Calculated properties

1. vapor-phase ligand metathesis of RhCl(PF₃)₂ with BH₃ giving RhH(PF₃)₂ and BH₂Cl: ωB97X-D3(BJ) r(Rh–Cl) of the reacting bond in the first reactant 2.26 angstrom, Mayer bond order of the first reactant's reacting rhodium–chlorine bond 0.86, Rh partial charge in the first reactant (Hirshfeld scheme) 0.13 e, reacting B-H bond distance in reactant 2 1.20 angstrom, Mayer bond order (MBO) of the reactive B–H bond in the second reactant 0.98, Hirshfeld partial charge on the B atom of the second reactant 0.18 e